Calculated properties

| Formula | Symmetry | Case | Theory | Result |
|---|---|---|---|---|
| rhombohedral Cd3Pb2Se3Te2 | R3m, No. 160 | constrained to the Hg2Cd3Se3Te2 lattice | r2SCAN | computed bandgap energy 0.68 eV |
| rhombohedral AgAl2Au4Cu | R-3m, No. 166 | - | PBEsol | cell volume per atom 15.6 A^3/atom |